Calculated properties

Task: estimate the PBEsol on HSE06 geometries result for Zn on Si's site next to interstitial Cu in diamond cubic Si (Fd-3m) (charge 0, spin 1/2, about Cs symmetry, nucleus: Zn with 4 Si at 2.27 to 2.55 Å and 1 Cu at 2.32 Å, part of the defect, 2.55 Å from the atom with the most spin).
Answer: net spin within the atom's Voronoi cell 0.067 electrons